LuSn/ZrO2 by DFT-r2SCAN (remark: a learned potential made the glass) -> work function of the separated electrode 3.21 eV, unrelaxed work of adhesion 2.76 J m-2
Fe3Os on amorphous Al2O3 by DFT-r2SCAN (remark: a learned potential made the glass) -> work function of the separated electrode 4.17 eV, unrelaxed work of adhesion 1.90 J m-2
Sr3Hf/ZrO2 by DFT-r2SCAN (remark: a learned potential made the glass) -> work function of the separated electrode 2.76 eV
AlLa/Al2O3 by DFT-r2SCAN (remark: a learned potential made the glass) -> work function of the separated electrode 2.61 eV, unrelaxed work of adhesion 2.37 J m-2
CdMg/HfO2 by DFT-r2SCAN (remark: a learned potential made the glass) -> work function of the separated electrode 3.49 eV, unrelaxed work of adhesion 1.72 J m-2
Fe/ZrO2 by DFT-r2SCAN (remark: a learned potential made the glass) -> work function of the separated electrode 4.01 eV, unrelaxed work of adhesion 2.12 J m-2
TiZn/HfO2 by DFT-r2SCAN (remark: a learned potential made the glass) -> work function of the separated electrode 3.63 eV, unrelaxed work of adhesion 2.62 J m-2
InLu/Al2O3 by DFT-r2SCAN (remark: a learned potential made the glass) -> work function of the separated electrode 3.16 eV, unrelaxed work of adhesion 2.07 J m-2
Zn3Rh/ZrO2 by DFT-r2SCAN (remark: a learned potential made the glass) -> work function of the separated electrode 4.01 eV, unrelaxed work of adhesion 1.30 J m-2
AuMg/HfO2 by DFT-r2SCAN (remark: a learned potential made the glass) -> work function of the separated electrode 3.53 eV, unrelaxed work of adhesion 2.04 J m-2
HfSc on amorphous Al2O3 by DFT-r2SCAN (remark: a learned potential made the glass) -> work function of the separated electrode 3.11 eV, unrelaxed work of adhesion 4.24 J m-2
ReTa/HfO2 by DFT-r2SCAN (remark: a learned potential made the glass) -> work function of the separated electrode 4.03 eV, unrelaxed work of adhesion 3.49 J m-2
CoMg on amorphous ZrO2 by DFT-r2SCAN (remark: a learned potential made the glass) -> work function of the separated electrode 3.46 eV, unrelaxed work of adhesion 2.03 J m-2
PbSn/ZrO2 by DFT-r2SCAN (remark: a learned potential made the glass) -> work function of the separated electrode 4.04 eV, unrelaxed work of adhesion 0.321 J m-2
Ti3Si/Al2O3 by DFT-r2SCAN (remark: a learned potential made the glass) -> work function of the separated electrode 3.48 eV, unrelaxed work of adhesion 2.80 J m-2
PtY/HfO2 by DFT-r2SCAN (remark: a learned potential made the glass) -> work function of the separated electrode 2.97 eV, unrelaxed work of adhesion 2.71 J m-2